Si (Fd-3m, no. 227), N on an interstitial site at the Shockley partial with a 90° angle between Burgers vector and dislocation line, Burgers vector 1/6⟨112⟩, line along ⟨110⟩, glide plane (111), core structure: glide set, with the single-period reconstruction, one defect per 15.4 Å of line; dielectric-dependent r2SCAN hybrid on r2SCAN geometries (remark: the same calculation in r2SCAN missed its lab check); binding energy to the dislocation (positive if they attract, charge 0) 2.30 eV
dissociative (e,2e) ionization of gas-phase FeF2(CO)2 to CO⁺ and neutral FeF2(CO); ωB97M-V//ωB97X-D3(BJ) (remark: not checked against measurements); thermochemical threshold energy at 0 K 14.65 eV